DFT (r2SCAN) gives ordered GaP0.25As0.25Sb0.5 [Pmm2] (under uniaxial strain of -1.5% in the [010] direction) an energy relative to the unstrained cell of 1.986 meV/atom and a uniaxial stress, positive in tension of -1.706 GPa. TM predicts that AgCaClS [R-3m] has a mean electron effective mass of 0.46 m_e. DFT (r2SCAN) predicts that LaNaOS [P4/nmm] has a calculated smallest direct gap of 3.707 eV. rev-vdW-DF2 gives Hg2SeTe [P3m1] (+2.25% uniaxial strain along [1-100]) an energy relative to the unstrained cell of 1.278 meV/atom and a uniaxial stress, positive in tension of 0.628 GPa. PET-OMAD-S (machine-learned potential) gives B3 BeSe a volume of 16.9 Å³/atom. BLYP predicts that HfZrPtTeS5 [Cm] has a density of states within about 0.4 eV of the Fermi level of 0.339 states/eV per atom. DFT (r2SCAN) gives CaF6Pd [Fm-3m] (biaxially strained by +2% in the (111) plane) a lowest optical phonon at the zone centre (negative if imaginary) of -46.42 cm⁻¹, a mean electronic relative permittivity of 2.246, a long-wavelength refractive index (mean over directions) of 1.499 and a birefringence (extraordinary less ordinary index) of -0.009. DFT (PBEsol) gives Ta2MoCO2 [Pm] a density of states within about 0.2 eV of the Fermi level of 0.463 states/eV per atom, a Drude plasma energy (mean over directions) of 3.399 eV and a resistivity times mean free path, ρλ (mean over directions) of 15.22 10⁻¹⁶ Ω m². DFT (PBEsol) predicts that Sn2Si3C4Ge [P3m1] (+0.5% uniaxial strain along [11-20]) has a density of states within about 0.2 eV of the Fermi level of 0.109 states/eV per atom, an energy relative to the unstrained cell of 0.237 meV/atom and a uniaxial stress, positive in tension of 1.117 GPa. DFT (PBEsol) gives MgPdTe [F-43m] a Poisson's ratio (Hill average) of 0.368, a longitudinal speed of sound in a polycrystal of 4.204 km/s, a transverse speed of sound in a polycrystal of 1.922 km/s and an elastic Debye temperature of 232.9 K. r2SCAN+rVV10 predicts that MoO2Sn [C2/m] has a net magnetic moment of 0.00 μB/atom. GFN1-xTB (tight binding) gives Al6AsP5 [P-4m2] a lowest optical phonon at the zone centre (negative if imaginary) of 65.66 cm⁻¹.